Computed values

* C4Cu4Lu3Y (I-42m): vdW-DF (remark: doubtful: it includes the strain energy of another functional's geometry) mixing enthalpy with respect to P42/mmc YCuC and P42/mmc LuCuC -0.021 meV/atom
* Y3LuCu4C4 (I-42m): LDA+SOC (remark: doubtful: it includes the strain energy of another functional's geometry) mixing enthalpy with respect to P42/mmc YCuC and P42/mmc LuCuC 1.407 meV/atom